DFT results

Formula & Space group & System & Functional & Result \\
\hline
yttrium iridate(100) surface & #227 & top layer a half layer of Y2Ir2, then O & r²SCAN & tensile surface stress averaged over directions -2.5 N/m \\
C2NY6 & #12 & - & r²SCAN+rVV10 & exfoliation energy 120.7 meV/Å²; exfoliation energy 442 meV/atom; layer states at Fermi level 0.49 per eV per atom; layer work function 3.82 eV; layer net moment 2.43 μB per formula unit \\
GeSb2Se4 & #166 & - & r²SCAN+rVV10 & formation energy -0.25 eV per atom \\
Rh2WO6 & P42/mnm & (110) surface, ending in 3 O over Rh4W2O6 & r²SCAN & outer atoms move out from slab middle (O) -0.01 Å \\
Mo6Te6Zn & #5 & - & r²SCAN+rVV10 & layer spacing in the crystal 8.13 Å; shortest contact between layers 3.96 Å \\
TaCrAlC & #194 & substitutionally disordered alloy & r²SCAN & formation energy -0.30 eV per atom \\
SrPt2Al & R-3m & (0001) surface, ending in Al over Sr & r²SCAN & work function 2.93 eV \\
Ba2GeSe2Te2 & #11 & Ge-site Fe (Fe(Ge)) & HSE & transition level above valence band (0/-1) 0.32 eV; transition level below conduction band (0/-1) 1.23 eV \\